Computed values

1. B4P3N (space group P-43m): PBEsol mean electron mass 0.44 m_e
2. Li2TaNbO6 (space group R3): PBE (remark: doubtful) mean electron mass 1.48 m_e
3. 24R-SiC, under 4 GPa pressure: GFN1-xTB (tight binding) mean electron mass 0.60 m_e; vs experiment: SiC (alpha, wurtzite, P63mc) at ambient pressure: electron mass = 0.6 m_e (300 K)
4. Hf2ZrSnO8 (space group Amm2): PBE mean electron mass 0.63 m_e
5. W3MoS8 (space group P-6m2), under biaxial strain of +1.2% in the (0001) plane: PBE+D3(BJ) mean electron mass 0.66 m_e
6. Li5AgO2S (space group P4/mmm), +1.5% strain applied along the [100] axis: PBEsol (remark: doubtful) mean electron mass 0.73 m_e
7. GaAl2Sb3 (space group Imm2), +2.25% strain applied along the [010] axis: mBJ (remark: doubtful) mean electron mass 0.22 m_e
8. In2AlGaO6 (space group R3), under biaxial strain of -1% in the (0001) plane: PBE+D3 mean electron mass 0.22 m_e
9. Y3InGa2N6 (space group P3m1): AM05 mean electron mass 0.20 m_e
10. PdBr2 (space group C2/c), [001]–[010] shear strain: +1.2%: GLLB-SC mean electron mass 0.60 m_e
11. LiCuIBr (space group P3m1): PBEsol mean electron mass 0.22 m_e
12. TiSi2O6 (space group C2), under biaxial strain of -0.5% in the (100) plane: r2SCAN (remark: doubtful) mean electron mass 6.70 m_e
13. Al2PAs (space group R3m): r2SCAN mean electron mass 0.32 m_e
14. InGaAl3N5 (space group R3m), under biaxial strain of +1% in the (0001) plane: r2SCAN mean electron mass 0.23 m_e
15. Sr2ZrTiO6 (space group I4/m), under biaxial strain of +3% in the (110) plane: PBE (remark: doubtful) mean electron mass 0.86 m_e
16. ZnInGaTe4 (space group C2): LAK (remark: doubtful) mean electron mass 0.25 m_e